{"compound": "strontium hydroxyfluoride", "space_group": "Pmn2_1, #31", "method": "r²SCAN", "electronic permittivity": 2.29, "lowest optical vibration at Γ [cm⁻¹]": 72, "highest vibration at Γ, with the longitudinal shift [cm⁻¹]": 3635}
{"compound": "GeLi2Zn", "space_group": "F-43m, #216", "method": "r²SCAN", "formation energy [eV per atom]": -0.36}
{"compound": "LiS2Ta", "space_group": "R3m, #160", "method": "r²SCAN", "magnetic moment [μB per atom]": 0.00}
{"compound": "ordered Ba0.5Ca0.5F2", "space_group": "Cmc2_1, #36", "method": "r²SCAN", "remark": "without LO-TO splitting", "highest zone-center phonon [cm⁻¹]": 437}
{"compound": "Rh2TiGa", "space_group": "Fm-3m", "method": "r²SCANh", "volume [Å³ per atom]": 13.9}
{"compound": "AgBSe2", "space_group": "I-42d, #122", "method": "r²SCAN+rVV10", "volume [Å³ per atom]": 18.8}
{"compound": "CaPbSr", "space_group": "Pnma, #62", "method": "r²SCAN", "electronic permittivity by r2SCAN": 14.39}
{"compound": "Cu2Ge2Sr", "space_group": "I4/mmm, #139", "method": "r²SCAN", "width of the hyperbolic range of photon energy [eV]": 0.00, "chroma C*": 6, "lightness L*": 68, "redness a*": -2, "yellowness b*": -6, "least plasma energy over polarisations [eV]": 5.34}